Computed values

α-SrSiO₃ (space group C2/c)
functional: r2SCAN meta-GGA
formation enthalpy: -3.27 eV per atom
experiment: formation enthalpy -390.4 kcal/mol (298 K)

Sr2GdMoO6 (space group P21/c)
functional: HSE06 hybrid DFT
formation enthalpy: -2.81 eV per atom